First-principles data

With PBE0-D3(BJ), we obtain for the gas-phase reaction Ir(Me-amd)(chd) + H2 → IrH(chd) + HMe-amd (Me-amd: N,N'-dimethylacetamidinato, chd: 1,3-cyclohexadiene) (remark: not checked against measurements; the saddle lies below the separated products; oxidative addition wasn't searched) a H_TS − ΣH(separated reactants) at 298 K, one step of 42.1 kJ mol⁻¹ and a single-step activation entropy from isolated reactants at T = 298 K, p = 1 bar of -128 J/(mol K).
With transition-state theory on r2SCAN+rVV10, we obtain for the reaction HfCl4 → HfCl4* (between the inhibitors) at a full inhibitor layer of pivalic acid (bound by tBuCOOH → C5H9O2* + ½ H2; 3.8 per nm²), less one molecule per cell, on clean ruthenium (0001) surface (1.57 nm² cell, gas at 10 Pa) (remark: not checked against measurements; from a constrained structure, not a true saddle; the inhibitors move aside, over an unknown barrier; the top may be a constrained point on the way into the layer; with estimated vibrations) a log10 A (s⁻¹), reaction from the adsorbed state, 250 °C of 13.0 and a log10(k/s⁻¹) from the adsorbed state at 250 °C of 7.8.
With r2SCAN+rVV10, we obtain for Cr on the Ge site in α-GeTe a Q_Bader(Cr), q = +1 of 1.02 e, a Q_Bader(Cr), q = 0 of 0.93 e and a Q_Bader(Cr), q = -1 of 0.80 e.
With HSE, we obtain for O_i near the interfaces of HfO2 with a SiO2 interlayer on Si(001) (0.8 Å into the Si from interface 1, the upper (001) face of Si against SiO2, bonded to 2 Si at charge 0, Fermi level at the VBM of Si, against O2 molecules) (remark: one site in one model; not converged with the cell's size; not checked against measurements) a ΔH_f (q = 0) of -4.08 eV.
With scalar-relativistic ωB97M-V, we obtain for an isolated Fe⁰–Hg⁰ atom pair (lowest electronic state found, head-on collision, by centre-of-mass energy) (remark: not checked against measurements) a minimum interatomic separation R_min in a collision at 1 eV of 2.256 Å, a minimum interatomic separation R_min in a collision at 3 eV of 1.998 Å, a minimum interatomic separation R_min in a collision at 10 eV of 1.707 Å, a minimum interatomic separation R_min in a collision at 30 eV of 1.434 Å, a minimum interatomic separation R_min in a collision at 100 eV of 1.129 Å and a minimum interatomic separation R_min in a collision at 300 eV of 0.880 Å.
With ωB97M-V//ωB97X-D3(BJ), we obtain for the reaction GeH3Cl⁺(g) → GeH2Cl(g) + H⁺(g) (remark: not checked against measurements) a ΔE of dissociation at 0 K of 5.96 eV.
With r²SCAN, we obtain for an O atom (bonded to 1 In, 1 Ga and 2 Zn; 2.39 Å from the defect) at an O vacancy holding one H (charge -1; as H on metal; the missing O was bonded to 1 In, 1 Ga and 2 Zn; nearest metals In at 1.7 Å, In at 2.1 Å, Zn at 2.2 Å, Ga at 2.7 Å and Zn at 3.2 Å) in amorphous In-Ga-Zn-O (In:Ga:Zn = 1:1:2) (remark: such values missed their lab check; a learned potential made the glass; metals trap two of the electrons, and in HSE06 such forms are almost never as stable as charge +1; includes a lasting rearrangement of the glass) a ¹⁷O NMR quadrupolar coupling parameter C_Q of 3.22 MHz and an EFG tensor asymmetry of 0.35.
With ωB97X-D3(BJ), we obtain for gaseous SnH(OMe)⁻ (doublet, anion of: hydrido(methoxo)tin) a distance between the central Sn atom and a coordinating H atom of 1.811 Å, a Sn–O separation of 2.074 Å and an angle between the Sn–H and Sn–O bonds of 93 degrees.